crystal & space group & system & theory & D(E) averaged from about 0.2 eV below to about 0.2 eV above E$_{F}$ [states/eV per atom] & spin polarization P close to the Fermi level [%] & maximum site-projected spin moment [Bohr magnetons] \\
\hline
Ni$_{2}$PtCo$_{3}$Fe$_{2}$ & Pmmm, no. 47 & biaxial ε$_{∥}$ = -3%, (001) plane & r²SCAN & 0.677 & -58.38 & 3.079 \\